Computed values

| compound | space group | theory | result |
|---|---|---|---|
| Pb2CdO2Br2 | C2/m, #12 | r2SCAN+rVV10 shifted to the HSE06 gap | refractive index in the long-wavelength limit 2.23; high-frequency relative permittivity 4.95; optical constant n at 589 nm 2.32; optical anisotropy Δn in the long-wavelength limit 0.064; birefringence at a wavelength of 589 nm 0.072; constringence 17 |
| Zr3NbAl2 | P-3m1, #164 | DFT-r2SCAN | elastic tensor component C11 208 GPa; elastic tensor component C12 96.9 GPa; elastic tensor component C13 56.9 GPa; elastic tensor component C33 225 GPa; elastic tensor component C44 57.1 GPa; elastic tensor component C14 7.3 GPa |
| PrTa3O9 | P21/m, #11 | DFT-r2SCAN | bulk elastic modulus 145 GPa |
| Ti2AlSi2 | P4/mbm, #127 | DFT-r2SCAN | Ti atomic magnetic moment μ(Ti) 0.33 μB |